r2SCAN run on TaB3 in C2/m finished: formation energy per atom = -0.5 eV per atom
r²SCAN+D4 run on VOIBr6 in P-1 finished: formation energy per atom = -0.7 eV per atom
r2SCAN run on Li2AgF4 in I4/mmm finished: formation energy per atom = -2.3 eV per atom
PBE run on Rb6Pb2EuTe6 in R-3 finished: formation energy per atom = -0.9 eV per atom